Calculated properties

oxygen segregated at the Rh(111)∥TiN(001) coincidence interface, area per solute 1.00 nm², supercell with 16:11 surface cells, rotation angle 4.3°, in-plane strains in TiN of 2.4% and -0.8% | DFT (PBEsol) (remark: not checked against measurements; an idealized interface, with no sites tried inside the TiN) | segregation energy from an interstitial site in bulk Rh (negative if bound) (most stable site): -2.08 eV